- ordered Sc0.5Al0.5N [No. 26]: r²SCAN calculated band gap 3.42 eV
- La2Ti2O5S2 [No. 139]: HSE06 calculated band gap 2.07 eV
- Rh6VO4(PO4)5 [No. 44]: HSE06 calculated band gap 2.83 eV
- Zn2SbAs [P212121]: r²SCAN+rVV10 calculated band gap 0.31 eV